Computed values

[r2SCAN] TmPS (Pnma): root-mean-square displacement of Tm along one axis at 298 K = 0.072 angstrom, root-mean-square displacement of P along one axis at 298 K = 0.082 angstrom, root-mean-square displacement of S along one axis at 298 K = 0.072 angstrom
[r2SCAN+rVV10] SnBa₃TeS₄ (Cmcm, no. 63): formation energy = -1.80 eV/atom
[r2SCAN] In₃BiSr₂O₈ (R3m, no. 160): ω_max = 595 cm^-1, maximum ωLO(Γ) = 595 cm^-1, mean phonon frequency = 281 cm^-1, Debye temperature ΘD based on the mean phonon frequency ⟨ω⟩ = 539 K, widest phononic band gap = 6 cm^-1, zero-point energy = 52.2 meV atom⁻¹
[r2SCAN] YPS₄ (I4₁/acd, no. 142), at 300 kelvin: lattice component of thermal conductivity (κl) = 1.6 W/mK, lattice thermal conductivity κ_pure of isotopically pure material = 1.6 W/mK, lattice thermal conductivity at a grain size of 100 nm = 1.1 W/mK, phononic thermal diffusivity = 1.1 mm²/s, isochoric heat capacity Cv = 1.55 MJ/(m³ K), specific-heat-weighted anharmonic phonon linewidth in percent of frequency = 3.2
[r2SCAN + SOC] Mo₄BiAgO₁₄ (I4, no. 79), positive charge carriers (holes) (remark: The holes are so heavy that they may hop rather than move in bands, which the calculation assumes): absolute Seebeck coefficient S(T = 900 K) at doping level N = 1e+18 cm⁻³ = 782 μV K⁻¹, absolute Seebeck coefficient S(T = 900 K) at doping level N = 1e+19 cm⁻³ = 584 μV K⁻¹, absolute Seebeck coefficient S(T = 900 K) at doping level N = 1e+20 cm⁻³ = 385 μV K⁻¹, absolute Seebeck coefficient S(T = 900 K) at doping level N = 1e+21 cm⁻³ = 182 μV K⁻¹
[r2SCAN] ordered Ge₀.₂₅Si₀.₇₅O₂ (P3₂21, no. 154) (remark: signs depend on the cell's orientation): frequency-doubling coefficient d11 = 0.60 pm/V
[r2SCAN] CuCrHfS4 (Imma) (remark: may be too low, without LO-TO splitting): ω_max = 397 cm^-1
[r2SCAN+rVV10] NaOH·H₂O (Pbca, no. 61): ω_max = 3700 cm^-1, mean phonon frequency = 977 cm^-1, Debye temperature ΘD based on the mean phonon frequency ⟨ω⟩ = 1874 K, widest phononic band gap = 1198 cm^-1, zero-point energy = 181.6 meV atom⁻¹, specific heat cv at 298 K = 1.37 J/(g K)